Computed values

Q: What does r2SCAN+D3(BJ) give for a Sb atom occupying a Te lattice site (site 1 of 4) in SeTeZr in Cm, no. 8 (substitution level 1/12)?
A: The substitutional energy is 1.64 eV.

Task: estimate the SevenNet-0 (machine-learned potential) result for a substitutional Te dopant in hexagonal diamond elemental silicon (substitution level 1/72).
Answer: substitutional energy 0.12 eV

Task: estimate the BLYP result for the (100) face of CoIr2 in C2/m, no. 12 (film thickness 4.7 Å) (remark: doubtful).
Answer: E_vac − EF 4.62 eV

Task: estimate the PBEsol result for the neutral Na self-interstitial in AgBr6Na2Sb in R3, no. 146 (30-atom host supercell).
Answer: computed widest band gap in the vicinity of the Fermi level 1.739 eV and computed HOMO-LUMO gap 0.000 eV

Task: estimate the HSE06 result for AgBC4P4 in P-43m, no. 215.
Answer: volume per atom 27.8 Å3/atom

Task: estimate the HSE06 result for a neutral Si vacancy in CoAl6Si2 in P31m (27-atom cell, from the pure elements) (remark: doubtful: it includes the strain energy of another functional's geometry).
Answer: energy of formation 1.41 eV

Task: estimate the HSEsol result for a (110)-oriented film of CaLaS2 (around 12 Å thick, {100} surface in the parent cubic setting, substitutional Pb on the outermost Ca sites).
Answer: E_vac − EF 1.99 eV

Q: What does rVV10 give for a 2D sheet of MoS3SeW in P2/m, no. 10 (1 ML)?
A: The energy of cleavage is 0.46 J m-2.

Task: estimate the LDA result for FO4RbS in P-1, no. 2.
Answer: computed widest band gap in the vicinity of the Fermi level 2.772 eV and computed HOMO-LUMO gap 2.772 eV

Task: estimate the PET-OMat-S (machine-learned potential) result for C3LaSe3Y5 in Cm, no. 8.
Answer: volume per atom 21.0 Å3/atom

Q: What does rev-vdW-DF2 give for the (10-11) face of Cu2Ni2Ru in R-3m, no. 166 (film thickness 8.8 Å)?
A: The E_vac − EF is 4.89 eV.

Q: What does HSE06 give for the (100) surface of ZrTa2WC4 in I-4m2 (6.7 Å film)?
A: The E_vac − EF is 3.24 eV.

Q: What does r2SCAN give for AgInSn in F-43m?
A: The unit-cell edge length a is 6.664 Å, the mass density is 7.662 g/cm3, the mean nearest-neighbour distance is 2.886 Å and the shortest interatomic contact is 2.886 Å.

Q: What does HSE06 give for a neutral Hf monovacancy (11-fold site) in Hf6NiTe2 in P31m, no. 157 (27-atom cell, chemical potentials of the pure elements) (remark: doubtful: it includes the strain energy of another functional's geometry)?
A: The energy of formation is 1.44 eV.

Q: What does LDA give for a Ge atom occupying a Ta lattice site (next to 3 N and 3 O) in gamma-NOTa (substitution level 1/12)?
A: The total spin moment ms of the cell is 1 Bohr magnetons and the largest local spin magnetic moment μ_spin is 0.551 Bohr magnetons.

Q: What does PBEsol give for an Al atom occupying a Ge lattice site (site 2 of 3) in Ge4NiPt3Y2 in C222, no. 21 (substitution level 1/12)?
A: The electronic density of states near the Fermi level (within about 0.4 eV) is 0.541 states/eV per atom.